InGaZnO4 [P2/m], W on In's site next to a vacancy of Zn, with its cations ordered, in its lowest form at each charge by DD-r2SCAN (remark: not checked against measurements) => charge-state +2 relaxation volume, Fermi level pinned to the valence band edge 0.6 Å³, relaxation volume of the defect with charge +2, electron chemical potential at the CBM 7.9 Å³